Simulation summary

| crystal | theory | result |
|---|---|---|
| Ga-doped Ge (10^20 cm⁻³) grown at 900 °C | Our DFT code (r2SCAN) | log10 of the free hole concentration p in cm⁻³ 20.00; supersaturation in energy terms -0.715 eV |
| CuI doped to 10^15.1 atoms/cm³ with lithium and to 10^15 atoms/cm³ with cadmium (grown at 290 °C, anion share 0.85) | HSE (33% exact exchange) defect energies with mass action | log10 of the free hole concentration p in cm⁻³ 20.35; compensating charge density (log10 of the value in cm⁻³) 12.57; log10 dopant solubility [cm^-3] 20.58; supersaturation in energy terms -0.363 eV |
| WSe2 containing 10^20.7 Nb atoms/cm³, grown at 1100 °C and anion richness 0.5 (0 = anion-poor, 1 = anion-rich) | HSE06 defect energies with mass action | log10 of the free hole concentration p in cm⁻³ 20.70; supersaturation in energy terms -0.228 eV |
| SnS containing 10^20.11 Na atoms/cm³, grown at 500 °C and anion richness 1 (0 = anion-poor, 1 = anion-rich) | VASP (PBEsol with hybrid band edges) | log10 of the free hole concentration p in cm⁻³ 20.11; acceptor level E_A 0.00140 eV; compensating charge density (log10 of the value in cm⁻³) 15.3; log10 dopant solubility [cm^-3] 20.23; supersaturation in energy terms -0.0488 eV |